Relaxed structures from a DFT study of Ga on Al's site at the perfect basal screw dislocation in AlN (P63mc)

They can include metastable forms and reference structures, such as a clean host or a free molecule. Learned potentials proposed many of the starting structures, and made any amorphous part.

The defect in the dipole's cell (Al287GaN288, charge -2), relaxed in r2SCAN:
576
Lattice="16.2484 -14.9327 1.5532 16.1962 14.9327 -1.5536 0 0 12.4276" pbc="T T T"
N 22.729 7.155 -0.621
Al 10.128 7.768 -0.621
Al 22.751 5.222 -0.521
N 11.926 7.181 -0.451
Al 11.928 10.249 -0.486
Al 11.942 5.287 -0.387
Al 15.527 7.775 -0.359
Al 20.94 7.754 -0.45
N 15.526 9.669 -0.377
N 20.935 9.662 -0.444
Al 17.321 10.258 -0.358
N 15.535 4.695 -0.266
N 20.931 4.707 -0.327
Al 17.331 5.291 -0.262
N 17.32 7.188 -0.349
N 17.318 12.154 -0.3
Al 15.521 12.748 -0.294
N 22.651 2.188 -0.189
N 11.926 2.19 -0.15
N 17.307 2.206 -0.065
Al 15.527 2.798 -0.102
Al 20.922 2.799 -0.142
N 15.554 -0.29 0.141
Al 17.343 0.308 0.129
N 20.929 -0.301 0.217
Al 11.958 0.287 0.173
N 3.776 2.197 0.171
Al 29.031 2.808 0.152
N 17.355 -2.777 0.305
Al 15.564 -2.186 0.279
Al 22.712 0.348 0.303
N 11.965 -2.795 0.368
Al 20.961 -2.186 0.392
N 10.198 -0.313 0.362
Al 10.176 -2.201 0.514
Al 7.444 2.781 0.51
N 10.17 -5.271 0.639
Al 22.764 -4.665 0.608
N 22.748 -2.776 0.579
N 7.443 4.676 0.571
Al 25.439 5.3 0.659
N 26.38 -5.273 0.885
Al 6.534 -4.683 0.948
Al 26.386 -2.202 0.949
Al 9.226 5.271 0.943
N 9.215 7.166 0.92
Al 23.637 7.756 0.907
N 6.52 -2.778 0.969
N 26.448 -0.366 0.991
N 25.243 1.9 0.961
N 28.187 -2.807 1.144
N 23.668 4.695 1.056
N 20.02 7.188 1.123
Al 12.832 7.773 1.112
N 12.834 9.661 1.082
Al 20.024 10.248 1.124
Al 4.728 -2.205 1.173
N 9.177 2.181 1.24
N 12.847 4.689 1.196
Al 20.035 5.287 1.227
N 14.627 7.182 1.196
Al 18.228 7.772 1.194
N 18.224 9.67 1.189
Al 14.623 10.26 1.175
N 14.627 12.152 1.244
Al 6.48 0.315 1.301
Al 28.151 0.297 1.316
Al 23.614 2.765 1.273
N 18.232 4.703 1.3
Al 14.639 5.287 1.27
Al 18.22 12.74 1.262
N 4.717 -0.306 1.365
N 31.778 -0.288 1.392
Al 1.115 0.303 1.437
Al 12.838 2.795 1.39
N 14.623 2.201 1.467
N 20.001 2.21 1.468
Al 18.228 2.801 1.462
N 14.642 -12.724 1.646
Al 18.243 -12.134 1.679
N 12.872 -0.3 1.742
N 18.246 -0.287 1.705
Al 14.652 0.3 1.676
Al 20.042 0.318 1.731
N 28.138 2.217 1.702
N 18.267 -10.235 1.829
Al 14.674 -9.643 1.842
N 14.665 -2.779 1.848
Al 18.263 -2.183 1.849
Al 4.684 2.802 1.767
N 12.892 -10.227 1.914
Al 20.056 -9.641 1.918
N 14.673 -7.743 1.915
Al 18.266 -7.156 1.928
N 18.266 -5.263 1.925
Al 14.669 -4.674 1.922
N 20.049 -2.781 1.946
Al 12.87 -2.197 1.894
Al 9.221 0.267 1.908
N 6.437 2.169 1.929
N 20.058 -7.75 2.011
Al 12.876 -7.153 1.988
N 12.878 -5.26 2.006
Al 20.064 -4.672 1.996
N 23.661 -0.3 1.963
Al 26.363 2.871 2.035
N 9.237 -2.783 2.112
Al 23.676 -2.166 2.147
Al 6.51 5.266 2.113
N 9.238 -7.73 2.198
Al 23.671 -7.169 2.223
N 23.674 -5.275 2.185
Al 9.248 -4.69 2.208
N 26.404 4.757 2.152
Al 25.467 -4.669 2.422
Al 25.406 0.484 2.399
N 7.45 -5.264 2.481
N 25.455 -2.787 2.472
Al 7.453 -2.199 2.511
N 10.157 4.678 2.546
N 22.722 7.184 2.494
Al 10.129 7.768 2.487
Al 22.737 5.275 2.617
Al 11.918 10.268 2.619
N 3.817 -2.785 2.726
Al 29.075 -2.182 2.722
N 7.499 -0.3 2.712
Al 11.942 5.286 2.72
N 11.925 7.178 2.657
Al 15.529 7.775 2.748
Al 20.932 7.765 2.66
N 15.527 9.669 2.731
N 20.931 9.669 2.665
Al 17.322 10.258 2.748
Al 10.152 2.794 2.781
N 15.539 4.695 2.841
N 20.933 4.711 2.79
Al 17.336 5.289 2.844
N 17.323 7.187 2.757
N 17.318 12.154 2.808
Al 15.521 12.748 2.814
N 29.102 -0.289 2.852
N 22.67 2.203 2.948
N 2.023 -0.293 2.967
Al 3.805 0.306 2.966
Al 30.869 0.306 2.962
N 11.925 2.19 2.957
N 17.32 2.208 3.039
Al 15.535 2.797 3.003
Al 20.923 2.806 2.991
N 17.349 -12.731 3.207
Al 15.559 -12.132 3.208
N 15.558 -0.288 3.247
Al 17.349 0.31 3.234
Al 29.093 2.819 3.242
N 20.939 -0.292 3.331
Al 11.957 0.287 3.28
N 3.778 2.197 3.277
N 15.582 -10.232 3.375
Al 17.368 -9.641 3.39
N 17.357 -2.775 3.409
Al 15.566 -2.185 3.385
Al 22.728 0.335 3.421
N 20.963 -10.234 3.471
Al 11.985 -9.619 3.493
N 17.368 -7.746 3.472
Al 15.574 -7.153 3.466
N 15.573 -5.259 3.475
Al 17.367 -4.669 3.47
N 11.966 -2.792 3.475
Al 20.963 -2.183 3.499
N 10.198 -0.313 3.469
N 11.972 -7.722 3.551
Al 20.967 -7.163 3.582
N 20.969 -5.27 3.564
Al 11.966 -4.685 3.568
Al 10.176 -2.201 3.621
N 25.417 2.35 3.552
Al 7.443 2.782 3.618
Al 10.163 -7.163 3.731
N 10.17 -5.259 3.748
Al 22.765 -4.665 3.716
N 22.748 -2.776 3.69
N 7.443 4.676 3.678
N 22.758 -7.771 3.751
Al 25.447 5.284 3.756
N 26.381 -5.276 3.994
Al 26.369 -2.123 4.041
Al 9.227 5.271 4.05
N 9.216 7.166 4.027
Al 23.643 7.76 4.023
Al 6.533 -4.68 4.058
N 6.519 -2.776 4.077
N 26.398 -0.24 4.087
N 28.164 -2.776 4.246
N 23.666 4.729 4.173
N 20.019 7.191 4.233
Al 12.83 7.778 4.215
N 12.829 9.669 4.184
Al 20.021 10.251 4.233
Al 4.727 -2.205 4.28
N 9.177 2.182 4.347
N 12.846 4.689 4.303
Al 20.035 5.291 4.342
N 14.624 7.185 4.301
Al 18.226 7.773 4.302
N 18.223 9.671 4.297
Al 14.62 10.263 4.281
N 14.62 12.156 4.35
Al 6.48 0.316 4.409
Al 28.155 0.322 4.403
Al 23.744 2.802 4.371
N 18.233 4.704 4.409
Al 14.638 5.288 4.375
Al 18.218 12.741 4.371
N 4.717 -0.305 4.473
N 31.778 -0.288 4.503
Al 1.116 0.303 4.546
Al 12.839 2.795 4.495
N 14.624 2.201 4.57
N 20.009 2.213 4.582
Al 18.232 2.803 4.573
N 14.678 -12.726 4.745
Al 18.246 -12.134 4.786
N 12.873 -0.299 4.849
N 18.247 -0.286 4.811
Al 14.654 0.301 4.782
Al 20.04 0.321 4.84
N 28.215 2.225 4.773
N 18.268 -10.235 4.935
Al 14.686 -9.635 4.946
Al 4.683 2.802 4.875
N 12.904 -10.213 5.01
Al 20.057 -9.642 5.024
N 14.679 -7.737 5.02
Al 18.266 -7.156 5.035
N 18.266 -5.263 5.031
Al 14.672 -4.672 5.029
N 14.666 -2.777 4.954
N 20.048 -2.782 5.05
Al 12.871 -2.196 5.001
Al 18.263 -2.182 4.955
Al 9.221 0.267 5.015
N 6.436 2.17 5.036
Al 26.458 2.89 4.957
N 20.058 -7.751 5.117
Al 12.882 -7.147 5.094
N 12.88 -5.255 5.113
Al 20.063 -4.673 5.101
N 23.696 -0.273 5.069
N 9.237 -2.779 5.22
Al 23.676 -2.16 5.249
N 26.433 4.772 5.249
Al 6.51 5.267 5.22
N 9.243 -7.734 5.3
Al 23.673 -7.17 5.328
N 23.678 -5.276 5.29
Al 9.249 -4.685 5.318
Al 25.468 -4.657 5.52
N 7.452 -5.26 5.59
N 25.459 -2.766 5.568
Al 7.453 -2.197 5.618
Al 25.462 0.381 5.644
N 22.722 7.183 5.607
Al 10.127 7.773 5.593
N 10.158 4.679 5.652
Al 22.743 5.265 5.734
Al 11.92 10.264 5.727
N 3.815 -2.783 5.835
Al 29.067 -2.175 5.827
N 7.498 -0.298 5.82
Al 11.941 5.289 5.826
N 11.924 7.183 5.763
Al 20.933 7.767 5.769
N 15.524 9.672 5.838
N 20.932 9.671 5.772
Al 10.152 2.795 5.888
N 15.534 4.697 5.947
N 20.936 4.71 5.902
Al 17.33 5.291 5.949
N 17.319 7.189 5.863
Al 15.526 7.777 5.854
Al 17.319 10.259 5.856
N 17.314 12.156 5.915
Al 15.516 12.749 5.923
N 29.084 -0.284 5.957
N 22.702 2.188 6.045
N 2.021 -0.293 6.077
Al 3.803 0.306 6.074
Al 30.861 0.305 6.071
N 11.925 2.19 6.063
N 17.31 2.207 6.138
Al 15.529 2.798 6.107
Al 20.949 2.802 6.106
N 17.355 -12.731 6.316
Al 15.569 -12.132 6.32
Al 17.347 0.309 6.34
N 25.47 2.227 6.318
Al 29.098 2.809 6.348
N 15.557 -0.289 6.353
N 20.932 -0.298 6.433
Al 11.958 0.288 6.386
N 3.777 2.197 6.387
N 15.584 -10.232 6.483
Al 17.37 -9.642 6.498
N 17.357 -2.776 6.515
Al 15.566 -2.185 6.492
Al 22.714 0.328 6.52
N 20.962 -10.233 6.579
Al 12.005 -9.608 6.6
N 17.369 -7.747 6.58
Al 15.575 -7.153 6.575
N 15.573 -5.259 6.583
Al 17.367 -4.669 6.577
N 11.966 -2.793 6.582
Al 20.958 -2.189 6.604
N 10.198 -0.312 6.576
N 11.983 -7.715 6.656
Al 20.966 -7.166 6.688
N 20.966 -5.274 6.67
Al 11.967 -4.688 6.676
Al 10.177 -2.2 6.728
Al 7.442 2.781 6.725
Al 10.168 -7.17 6.834
Al 22.761 -4.674 6.817
N 22.742 -2.79 6.781
N 7.442 4.676 6.785
Al 25.451 5.286 6.848
N 22.758 -7.769 6.858
N 10.172 -5.263 6.855
N 26.376 -5.265 7.099
N 9.214 7.168 7.132
Al 23.644 7.761 7.127
Al 6.533 -4.678 7.166
N 6.519 -2.774 7.185
Al 26.369 -2.168 7.163
N 26.391 -0.298 7.228
Al 9.226 5.272 7.156
N 23.691 4.678 7.262
N 20.014 7.192 7.337
Al 12.828 7.779 7.323
N 12.827 9.67 7.293
Al 20.021 10.25 7.34
N 28.167 -2.781 7.355
Al 4.727 -2.204 7.388
N 12.845 4.689 7.408
Al 20.024 5.292 7.444
N 14.623 7.185 7.408
Al 18.223 7.774 7.409
N 18.222 9.672 7.403
Al 14.619 10.263 7.389
Al 6.479 0.316 7.516
Al 28.147 0.299 7.523
N 9.176 2.182 7.454
Al 23.799 2.7 7.514
N 18.223 4.705 7.513
Al 14.636 5.289 7.482
N 14.617 12.156 7.459
Al 18.218 12.741 7.477
N 4.716 -0.305 7.58
N 31.769 -0.287 7.613
Al 12.837 2.795 7.601
Al 1.109 0.303 7.655
N 14.622 2.201 7.676
N 19.98 2.209 7.671
Al 18.215 2.804 7.67
N 14.683 -12.728 7.855
Al 18.244 -12.135 7.898
N 18.241 -0.289 7.917
Al 14.653 0.3 7.888
Al 20.035 0.319 7.947
N 28.183 2.199 7.865
Al 26.407 2.803 7.892
N 18.267 -10.236 8.045
N 12.873 -0.3 7.956
Al 4.682 2.801 7.983
N 12.908 -10.224 8.12
Al 14.687 -9.638 8.057
Al 20.056 -9.642 8.133
N 14.679 -7.74 8.128
Al 18.265 -7.157 8.143
N 18.264 -5.265 8.139
Al 14.671 -4.673 8.137
N 14.666 -2.779 8.061
Al 12.871 -2.197 8.108
Al 18.261 -2.184 8.063
Al 9.221 0.267 8.122
N 6.436 2.169 8.144
N 20.058 -7.751 8.225
Al 12.882 -7.15 8.206
N 12.88 -5.258 8.223
Al 20.062 -4.677 8.208
N 20.046 -2.789 8.155
N 23.632 -0.328 8.162
N 9.237 -2.78 8.327
N 26.419 4.69 8.33
Al 6.509 5.266 8.327
N 9.245 -7.738 8.405
Al 23.67 -7.168 8.437
N 23.672 -5.272 8.4
Al 9.251 -4.685 8.423
Al 23.649 -2.19 8.353
Al 25.464 -4.662 8.636
N 7.455 -5.259 8.697
N 25.446 -2.77 8.687
Al 7.453 -2.198 8.726
Al 25.376 0.305 8.734
N 22.722 7.17 8.701
Al 10.128 7.768 8.7
N 10.157 4.679 8.759
Al 22.74 5.246 8.802
Al 11.915 10.268 8.836
N 3.815 -2.783 8.942
Al 29.064 -2.176 8.941
N 7.499 -0.299 8.927
N 25.07 2.146 8.92
Al 11.941 5.286 8.933
N 11.924 7.179 8.869
Al 20.934 7.76 8.872
N 15.525 9.671 8.943
N 20.933 9.667 8.877
Al 10.152 2.795 8.994
N 20.92 4.717 9.001
N 17.319 7.189 8.971
Al 15.526 7.777 8.961
Al 17.319 10.259 8.962
N 17.315 12.156 9.021
Al 15.518 12.751 9.028
N 29.073 -0.287 9.074
N 15.532 4.696 9.054
Al 17.328 5.292 9.057
N 2.021 -0.293 9.183
Al 3.802 0.305 9.181
Al 30.847 0.308 9.182
N 11.925 2.19 9.17
N 17.307 2.207 9.247
N 22.551 2.158 9.153
Al 15.526 2.798 9.214
Al 20.872 2.811 9.209
N 17.347 -12.731 9.428
Al 15.557 -12.134 9.436
Al 17.344 0.308 9.447
N 15.554 -0.29 9.46
N 20.907 -0.316 9.546
Al 11.958 0.288 9.493
N 3.774 2.197 9.494
Al 29.035 2.81 9.466
N 15.58 -10.235 9.595
Al 17.366 -9.643 9.608
N 17.356 -2.778 9.623
Al 15.565 -2.186 9.599
Al 22.679 0.333 9.62
N 20.962 -10.234 9.687
Al 11.985 -9.635 9.702
N 17.367 -7.748 9.688
Al 15.573 -7.156 9.684
N 15.572 -5.261 9.691
Al 17.366 -4.671 9.685
N 11.966 -2.793 9.69
Al 20.95 -2.195 9.716
N 10.198 -0.312 9.683
N 11.973 -7.734 9.762
Al 20.966 -7.165 9.796
N 20.966 -5.272 9.779
Al 11.967 -4.687 9.784
Al 10.177 -2.2 9.835
Al 7.443 2.781 9.831
Al 10.167 -7.17 9.939
Al 22.76 -4.669 9.934
N 22.74 -2.78 9.909
N 7.442 4.676 9.892
Al 25.463 5.256 9.948
N 22.757 -7.771 9.965
N 10.171 -5.265 9.961
N 26.377 -5.274 10.205
N 9.215 7.165 10.24
Al 23.647 7.741 10.226
Al 6.534 -4.682 10.273
N 6.519 -2.777 10.292
Al 26.359 -2.136 10.281
N 26.359 -0.245 10.333
N 23.688 4.682 10.33
Al 9.226 5.271 10.263
Al 23.829 2.734 10.382
N 20.015 7.193 10.445
Al 12.831 7.774 10.428
N 12.832 9.663 10.394
Al 20.023 10.246 10.446
N 28.157 -2.773 10.466
Al 4.727 -2.206 10.495
N 12.845 4.689 10.516
N 14.625 7.183 10.516
Al 18.225 7.774 10.516
N 18.223 9.671 10.509
Al 14.621 10.262 10.495
Al 6.48 0.315 10.622
Al 28.123 0.314 10.638
N 9.177 2.182 10.561
N 18.223 4.706 10.621
Al 14.637 5.287 10.59
Al 20.026 5.295 10.55
N 14.622 12.155 10.563
Al 18.219 12.74 10.583
N 4.717 -0.306 10.686
N 31.772 -0.285 10.715
Al 12.838 2.795 10.71
Al 1.11 0.304 10.76
N 14.622 2.201 10.786
N 19.96 2.204 10.793
Al 18.204 2.804 10.787
N 14.643 -12.723 10.965
Al 18.241 -12.135 11.006
N 18.233 -0.292 11.027
Al 14.652 0.3 10.996
N 28.138 2.208 11.001
N 12.872 -0.3 11.063
Al 20.024 0.315 11.054
Al 4.683 2.802 11.089
N 12.885 -10.225 11.232
N 18.266 -10.236 11.152
Al 14.671 -9.644 11.164
Al 20.055 -9.642 11.241
N 14.673 -7.745 11.235
N 18.263 -5.265 11.247
Al 14.669 -4.676 11.244
N 14.664 -2.781 11.168
Al 12.87 -2.197 11.215
Al 18.258 -2.185 11.171
Al 9.222 0.268 11.229
N 6.436 2.169 11.25
N 20.057 -7.751 11.333
Al 12.875 -7.16 11.311
Al 18.265 -7.158 11.25
N 12.878 -5.265 11.328
Al 20.061 -4.676 11.318
N 20.042 -2.788 11.27
N 23.688 -0.265 11.28
Ga 26.215 2.774 11.271
N 9.236 -2.783 11.434
Al 6.51 5.265 11.435
N 9.252 -7.758 11.505
Al 23.67 -7.172 11.544
N 23.672 -5.28 11.507
Al 9.249 -4.689 11.53
Al 23.674 -2.154 11.468
N 26.39 4.763 11.507
Al 25.463 -4.669 11.737
N 7.455 -5.273 11.802
N 25.449 -2.786 11.787
Al 7.453 -2.197 11.832
N 10.158 4.679 11.867
N 3.816 -2.786 12.048
Al 29.07 -2.176 12.048
N 7.499 -0.299 12.033
Al 25.428 0.42 11.954
Al 10.153 2.795 12.102
N 29.089 -0.285 12.172
N 2.023 -0.293 12.287
Al 3.804 0.305 12.286
Al 30.856 0.309 12.285
N 17.338 -12.73 12.532
Al 15.542 -12.134 12.538
N 15.575 -10.235 12.7
Al 17.362 -9.644 12.713
N 20.962 -10.234 12.793
Al 11.976 -9.64 12.824
N 17.365 -7.748 12.795
Al 15.57 -7.157 12.789
N 15.571 -5.262 12.797
Al 17.365 -4.671 12.792
N 11.973 -7.735 12.872
Al 20.967 -7.163 12.903
N 20.969 -5.271 12.886
Al 11.964 -4.69 12.889
Al 10.164 -7.18 13.047
N 22.757 -7.772 13.073
